Calculated properties

r²SCAN ΔSCF on r²SCAN+rVV10 geometries predicts that a surface Hf atom (bonded to 3 O and 4 F, and to O of the adsorbate; 2.1 Å below the adsorbate-free surface's top heavy atom) beside intact adsorbed MeOH on fluorinated monoclinic HfO2(-111) with a surface F density of 18.3 × 10¹⁴ cm⁻² (0.76 nm⁻² coverage) (remark: its lab check passed, but had no case like this; the surface is metastable, as it has a lower form; its calibration, in a metal, may not carry over; a bond of the surface opens; less sure for a transition metal in a compound) has a Hf 4f7/2 core ionization energy (relative to the vacuum level of the surface with no adsorbate, calibrated using one experimental peak) of 24.82 eV.